Q: What does r2SCAN+rVV10 give for Y5Ga2Bi2 [Cmce]?
A: The average Y Bader charge is 1.55 e, the average Ga Bader charge is -2.07 e and the average Bi Bader charge is -1.81 e.

Task: estimate the DFT-r2SCAN result for PbGa2O5 [Cmcm].
Answer: average Pb Bader charge 2.17 e, average Ga Bader charge 2.01 e and average O Bader charge -1.24 e

Task: estimate the DFT-r2SCAN result for ZrAuAl2 [Cmcm].
Answer: average Zr Bader charge 1.36 e, average Au Bader charge -2.92 e and average Al Bader charge 0.78 e

Task: estimate the DFT-r2SCAN result for Ti3Ni2Ir2 [C2/m].
Answer: average Ti Bader charge 1.43 e, average Ni Bader charge -0.63 e and average Ir Bader charge -1.52 e

Q: What does DFT-r2SCAN give for SrRhAgP [P4/nmm]?
A: The average Sr Bader charge is 1.36 e, the average Rh Bader charge is -0.23 e, the average Ag Bader charge is -0.47 e and the average P Bader charge is -0.66 e.

Task: estimate the r2SCAN+rVV10 result for Cs2CrS4 [Pnma].
Answer: average Cs Bader charge 0.83 e, average Cr Bader charge 1.36 e and average S Bader charge -0.75 e

Task: estimate the DFT-r2SCAN result for Ca3Ga3NbSi2O14 (CNGS) [P321].
Answer: average Ca Bader charge 1.66 e, average Ga Bader charge 1.99 e, average Nb Bader charge 2.90 e, average Si Bader charge 3.30 e and average O Bader charge -1.46 e

Task: estimate the DFT-r2SCAN result for TmZn5 [P63/mmc].
Answer: average Tm Bader charge 1.54 e and average Zn Bader charge -0.31 e

Task: estimate the DFT-r2SCAN result for ZnBe2Cl6 [C2/c].
Answer: average Zn Bader charge 1.20 e, average Be Bader charge 1.73 e and average Cl Bader charge -0.78 e

Q: What does DFT-r2SCAN give for K2Pt(CN)4Br2 [P21/c]?
A: The average K Bader charge is 0.89 e, the average Pt Bader charge is 0.93 e, the average C Bader charge is 0.89 e, the average N Bader charge is -1.41 e and the average Br Bader charge is -0.32 e.

Task: estimate the DFT-r2SCAN result for Ti6CoAs2 [P-62m].
Answer: average Ti Bader charge 1.04 e, average Co Bader charge -2.38 e and average As Bader charge -1.93 e

Task: estimate the r2SCAN+rVV10 result for Cd2GeSiAs4 [I-4].
Answer: average Cd Bader charge 0.56 e, average Ge Bader charge 0.55 e, average Si Bader charge 1.38 e and average As Bader charge -0.76 e